At the r2SCAN meta-GGA level, the (100) surface of Li2CuAlP2 (space group P-4m2) shows an E_surf of 0.73 J m⁻². At the r2SCAN meta-GGA level, the (0001) surface of hexagonal AuReN₂ (gold rhenium nitride) (space group P6₃/mmc) shows an E_surf of 1.61 J m⁻². According to r2SCAN meta-GGA, the (2-1-11) surface of Ba24HgHf5O36 (space group P-3) has an E_surf of 0.77 J m⁻². According to r2SCAN meta-GGA, the (011) surface of Mg23HgN16 (space group P1) has an E_surf of 1.55 J m⁻². According to r2SCAN meta-GGA, a (001)-oriented tetragonal V₂ThSiCP surface (space group P4/mmm) has an E_surf of 1.29 J m⁻². At the r2SCAN meta-GGA level, the (11-1) surface of monoclinic Sc₇CrO₁₂ (scandium chromium oxide) (space group C2/c) shows an E_surf of 1.17 J m⁻². According to r2SCAN meta-GGA, the (110) surface of monoclinic Zr₅Ge₂ (zirconium germanide) (space group C2/c) has an E_surf of 1.83 J m⁻². According to r2SCAN+rVV10, a (100)-oriented tetragonal AlHg₈SbSi₂Te₁₆ surface (space group P-4) (remark: perhaps lowered by a distortion) has an E_surf of 0.36 J m⁻².